Calculated properties

formula & space group & system & theory & remark & result \\
\hline
Sc$_{2}$Ba$_{3}$O$_{7}$ & I4/mmm, tetragonal & neutral Li at an interstitial site, 60-atom cell, from the pure elements & DFT-PBEsol & doubtful: a missing or small moment may come from starting with too little spin, or none & ΔE$_{f}$ -2.27 eV \\
Zn$_{3}$Hg$_{2}$Se$_{5}$ & Cm, monoclinic & Ga-for-Zn substitution (site 1 of 3), 1 in 9 & r2SCAN+rVV10 & doubtful & energy of substitution 1.09 eV \\
ZnCu$_{6}$Pt$_{5}$ & Immm, orthorhombic & (001) facet, 17.1 Å film & DFT (r2SCAN) & - & mean nearest-neighbour distance 2.597 Å; distance between the top and bottom atomic planes of the slab 15.26 Å; minimum atomic pair distance r$_{min}$ 2.553 Å \\
BiSbIn2O6 & R3 & - & DFT (r2SCAN) & - & formation energy from the elements -1.57 eV per atom \\
Fr$_{2}$AsCl$_{5}$ & I4mm, tetragonal & - & DFT (r2SCAN) & - & lattice parameter along the a axis 7.859 Å; cell length c 9.566 Å \\
W$_{5}$V$_{3}$ & Im$\bar{3}$m, cubic & Mo-for-W substitution (next to 8 W), 1 in 20 & DFT-PBEsol & - & electronic density of states near the Fermi level (within about 0.4 eV) 0.620 states/eV per atom \\
ZrSc$_{2}$O & Cmmm, orthorhombic & (100) facet, 7.2 Å film & MVS & - & electronic density of states near the Fermi level (within about 0.2 eV) 0.846 states/eV per atom \\
ZnCd$_{5}$S$_{3}$Se$_{3}$ & R3, rhombohedral & neutral Se vacancy (site 1 of 3), 24-atom cell, from the pure elements & DFT (r2SCAN) & - & ΔE$_{f}$ 2.92 eV \\
HgZnSSe & P2221 & (110) surface, 12.2 Å film & WC & - & calculated direct band gap 1.002 eV \\
PtSnNbS$_{6}$ & P3m1, trigonal & Ta-for-Pt substitution, 1 in 4 & DFT (r2SCAN) & - & electronic density of states near the Fermi level (within about 0.4 eV) 0.336 states/eV per atom \\
Al$_{4}$CuNi$_{2}$ & R3m, rhombohedral & (11$\bar{2}$0) facet, 5.5 Å film & r2SCAN+rVV10 & - & calculated band-gap energy 0.00 eV \\
MgFeBi2O6 & R3 & Ca substituting for Mg, 1 in 4 & DFT (r2SCAN) & doubtful: the cells may differ in a second way, such as a distortion that only some of them made, so their differences needn't come from the stated change & energy of substitution -0.77 eV \\